Simulation summary

According to PBEsol, monoclinic Cd2Sn3O8 (#12) (at 1.5 GPa) (remark: doubtful) has a mean high-frequency relative permittivity of 4.459 and a n_avg (long-wavelength limit, mean over directions) of 2.112. According to HSE06+D3(BJ), trigonal HfZrSnS6 (#149) has a B_0 of 43 GPa. At the LDA level, Ti4MoIr3 (I4/mmm) shows an electronic density of states near the Fermi level (within about 0.2 eV) of 0.556 states/eV per atom. At the PET-OMAD-S (machine-learned potential) level, orthorhombic Ti2TaMo3 (#65) (-1% uniaxial strain along [100]) (remark: without LO-TO splitting) shows a maximum zone-center phonon frequency (no LO-TO splitting) of 270 cm^-1. According to PBEsol, tetragonal Sr2Ag2SeTeF2 (#99) has a harmonic mean of the directional hole effective masses of 0.443 m_e, a shear modulus (VRH average) of 26.45 GPa, an aggregate Young's modulus Y (VRH) of 68.70 GPa, an elastic stiffness c11 of 105.1 GPa and an elastic stiffness c12 of 33.87 GPa. At the mTASK level, Ti2Pt2PbSi (P-4m2) shows a theoretical E_g of 1.08 eV. According to PBEsol, CsNaO (P4/nmm) has a B_0 of 17 GPa. At the rSCAN level, cubic PdAl2 (#225) (+4.5% shear strain between [110] and [001]) shows a theoretical E_g of 0.00 eV.